Calculated properties

HISS gives the Nb-Zn-Al compound Nb2ZnAl3 in P6_3/mmc, #194 a N(E) within ~0.4 eV of EF of 0.284 states/eV per atom.
r²SCAN predicts that the (10-10) surface of tantalum cobalt silicide Ta2Co3Si in P6_3/mmc, #194 (12.5 Å thick film) has a mean NN distance of 2.449 angstrom, a slab thickness between the outermost nuclei of 11.17 angstrom and a separation of the closest pair of atoms of 2.310 angstrom.